When the second transition state in the aqueous oxidation of the Ge-Si bond of GeH2(SiH3)-SiH3 (a cluster model of SiGe) by H2O2 with F⁻ (3 further explicit waters, etchant at 1 mol/L, its parts already together, multistep oxidation; at this point: Ge-Si breaks) is calculated with ωB97M-V/SMD//B3LYP-D4, the intrinsic atomic orbital charge on the central Ge is -0.44 e and the intrinsic atomic orbital charge on the leaving Si is 1.07 e. We ran ωB97M-V/SMD//B3LYP-D4 on the second intermediate in the aqueous cleavage of the Ge-Ge bond of Ge(GeH3)(OH)2-GeH3 (a cluster model of germanium) by HF with HCl (3 further explicit waters, etchant at 1 mol/L, its parts already together, associative path; at this point: with the bond broken and a new group on the center) and found that its intrinsic atomic orbital charge on the central Ge is 1.39 e, its intrinsic atomic orbital charge on the leaving Ge is -0.30 e and its Ge-F Wiberg bond order (new bond) is 0.62.